1. monoclinic HfO<sub>2</sub>, (Si<sub>Hf</sub> + W<sub>Hf</sub>) complex, μ<sub>tot</sub>(q = +1) = 1 μB, μ<sub>tot</sub>(q = 0) = 2 μB, q = +1 in a metastable atomic configuration: DFT (r2SCAN) (remark: the carrier changes its orbital on the way; the host also self-traps holes; from an extrapolated curve; such barriers missed their lab check, and real ones can be far lower) height of the crossing point above the initial-state minimum in the configuration coordinate diagram, hole capture at q = 0 0.96 eV